We ran r²SCAN+rVV10 on Mg2O3Zn [Immm] (temperature: 300) and found that its phonon thermal conductivity along the c axis at 300 K from r2SCAN Boltzmann transport calculations is 18.33 W/(m K) and its gain in phonon thermal conductivity at 300 K on removing isotope scattering (r2SCAN with a dispersion correction) is 2.7 %.
We ran r²SCAN+rVV10 on GeIn2MgN4 [Pmn21] (temperature: 300) and found that its phonon thermal conductivity along the c axis at 300 K from r2SCAN Boltzmann transport calculations is 44.24 W/(m K).
When Mg4SSe2Te [I-42m] (temperature: 300) is calculated with r²SCAN, the phonon thermal conductivity along the c axis at 300 K from r2SCAN Boltzmann transport calculations is 10.73 W/(m K) and the increase in κ_L from natural abundance to isotopically pure at 300 K in r2SCAN is 5.6 %.
We ran r²SCAN on Bi3InO16Ta4 [P2] (temperature: 300) and found that its phonon thermal conductivity along the c axis at 300 K from r2SCAN Boltzmann transport calculations is 2.50 W/(m K).
When AlIn3P4 [I-42m] (temperature: 300) is calculated with r²SCAN, the phonon thermal conductivity along the c axis at 300 K from r2SCAN Boltzmann transport calculations is 33.72 W/(m K) and the increase in κ_L from natural abundance to isotopically pure at 300 K in r2SCAN is 0.54 %.
We ran r²SCAN+rVV10 on 2H-lead(II) iodide (temperature: 300) and found that its phonon thermal conductivity along the c axis at 300 K from r2SCAN Boltzmann transport calculations is 0.49 W/(m K).
When A-type yttria [P-3m1] (temperature: 300) is calculated with r²SCAN, the phonon thermal conductivity along the c axis at 300 K from r2SCAN Boltzmann transport calculations is 5.70 W/(m K). Experimentally, Y2O3 (Ia-3) has a thermal conductivity of 13.5 W/(m K) (approximate value).
We ran r²SCAN on Ag2GeMgTe4 [I-4] (temperature: 300) and found that its phonon thermal conductivity along the c axis at 300 K from r2SCAN Boltzmann transport calculations is 1.11 W/(m K).